Computed values

Crystal  Symmetry  System  Functional  Volume [Å³ per atom]
Ca1 Mg1 O2  R-3m  under biaxial strain of -0.8% in the (0001) plane  r²SCAN  11
ordered Ga0.2Al0.8N  I4/m  -  HSE  8